Calculated properties

Formula & Symmetry & Functional & Heat of formation [eV/atom] & lab value \\
\hline
cubic potassium calcium tin chloride (K2CaSnCl6) & Fm-3m, #225 & r2SCAN+rVV10 & -2.04 & - \\
hexagonal lithium platinum germanide (LiPtGe) & P6_3/mmc, #194 & DFT-r2SCAN & -0.63 & - \\
hexagonal indium molybdenum selenide (InMo3Se3) & P6_3/m, #176 & r2SCAN+rVV10 & -0.50 & - \\
tetragonal Ba-Cd-In compound BaCdIn3 & I-4m2, #119 & DFT-r2SCAN & -0.49 & - \\
monoclinic rubidium zinc iodide (Rb2ZnI4) & P2_1/m, #11 & r2SCAN+rVV10 & -1.30 & - \\
orthorhombic thorium tungsten boride (ThWB2) & Pnma, #62 & DFT-r2SCAN & -0.30 & - \\
tetragonal indium tantalum chloride (In2TaCl6) & I4/mmm, #139 & r2SCAN+rVV10 & -1.35 & - \\
tetragonal potassium nickel telluride (K2NiTe4) & I4/m, #87 & r2SCAN+rVV10 & -0.59 & - \\
1T-ZrS2 & P-3m1, #164 & r2SCAN+rVV10 & -1.80 & formation enthalpy -577.4 kJ/mol (hexagonal, 298 K) \\
LaMgZn2 & Fm-3m & DFT-r2SCAN & -0.34 & - \\
BiSnSbO6 & P312 & DFT-r2SCAN & -1.60 & - \\
tetragonal Li-In compound LiIn3 & I4/mmm, #139 & DFT-r2SCAN & -0.19 & - \\
hexagonal Y2O2(CN2) & P6_3/mmc, #194 & DFT-r2SCAN & -2.40 & - \\
In4As2Se3 & P1 & DFT-r2SCAN & -0.56 & - \\
KCuS & P4/nmm & DFT-r2SCAN & -0.75 & - \\
Na4P2Se6 & Cmce & r2SCAN+rVV10 & -0.84 & - \\
cubic Li-Pd-Al compound LiPd2Al & Fm-3m, #225 & DFT-r2SCAN & -0.81 & - \\
orthorhombic indium niobium tungsten oxide (InNbWO6) & Imma, #74 & DFT-r2SCAN & -2.29 & - \\
hexagonal Sr-Cu-Be compound SrCu2Be3 & P6/mmm, #191 & DFT-r2SCAN & 0.14 & - \\
orthorhombic rubidium tin fluoride (RbSn2F5) & Imm2, #44 & r2SCAN+rVV10 & -2.62 & - \\
orthorhombic potassium vanadium sulfide (K3VS4) & Pnma, #62 & r2SCAN+rVV10 & -1.39 & - \\
orthorhombic Hf-Ti-Ni compound HfTiNi & Fmmm, #69 & DFT-r2SCAN & -0.26 & - \\
orthorhombic Th-Rh-Pd compound ThRhPd2 & Cmcm, #63 & DFT-r2SCAN & -0.89 & - \\
hexagonal Ba4OI3Cl3 & P6_3mc, #186 & r2SCAN+rVV10 & -2.66 & - \\